compound  space group  case  functional  result
orthorhombic TiGe  Pnma  (210)-oriented surface  RPBE  hydrogen adsorption energy calculated with the RPBE functional 0.10 eV; nitrogen adsorption energy calculated with the RPBE functional -0.39 eV; ΔE_H* − ΔE_N* (RPBE) 0.488 eV
Ta2ZnC  P63/mmc  (0001) surface, slab: large  RPBE  hydrogen adsorption energy calculated with the RPBE functional -1.08 eV; nitrogen adsorption energy calculated with the RPBE functional -2.12 eV; ΔE_H* − ΔE_N* (RPBE) 1.037 eV
cubic nickel orthotitanate  Fd-3m  (100)-oriented surface  RPBE  hydrogen adsorption energy calculated with the RPBE functional -0.50 eV; oxygen adsorption energy calculated with the RPBE functional 2.06 eV; ΔE_H* − ΔE_O* (RPBE) -2.56 eV
NiCuAl  Cmcm  (010) surface  RPBE  hydrogen adsorption energy calculated with the RPBE functional -0.40 eV
trigonal Y3AsS2  P-3m1  (01-12)-oriented surface  RPBE  hydrogen adsorption energy calculated with the RPBE functional 0.12 eV; OH adsorption energy (RPBE) -1.36 eV; ΔE(*H) − ΔE(*OH) (GGA-RPBE) 1.48 eV
monoclinic Cu5Au6In  P2/m  (001)-oriented surface  RPBE  hydrogen adsorption energy calculated with the RPBE functional 0.09 eV; oxygen adsorption energy calculated with the RPBE functional 1.37 eV; ΔE_H* − ΔE_O* (RPBE) -1.28 eV
Co2FeGa  Fm-3m  (110) surface  RPBE  hydrogen adsorption energy calculated with the RPBE functional -0.64 eV; sulfur adsorption energy calculated with the RPBE functional -2.13 eV; ΔE_H* − ΔE_S* (RPBE) 1.50 eV
iridium  -  (111)-oriented surface  RPBE  hydrogen adsorption energy calculated with the RPBE functional -0.31 eV; oxygen adsorption energy calculated with the RPBE functional 0.90 eV; ΔE_H* − ΔE_O* (RPBE) -1.21 eV